Computed values

[r2SCAN molecular dynamics] antimony telluride (Sb2Te3), PKA on the Te sublattice, tetradymite-type (R-3m), 3-fold Sb coordination of the PKA, 140 atoms, 0 K, r2SCAN+rVV10 lattice constants, PKA direction [0.09 0.91 -1 0.08] in four-index hexagonal notation, 16° from the nearest PKA→neighbour bond vector, passing 0.8 Å from the Sb atom 2.9 Å along its path (remark: not checked against measurements; an atom ends near the limit at which its site counts as vacant): threshold displacement energy (for a Frenkel pair, not necessarily of the struck atom) = 16.4 eV
[r2SCAN molecular dynamics] SiO2, recoiling Si atom, α-quartz structure, bonded to 4 O, 180-atom cell at 0 K, kicked about 3° off [10-10], 50° from pointing at a bonded neighbour, on a line that passes 1.0 Å from the O atom 4.0 Å ahead (remark: this method missed its lab check in oxides; may depend on what counts as a vacant site): threshold displacement energy (for a Frenkel pair, not necessarily of the struck atom) = 59.0 eV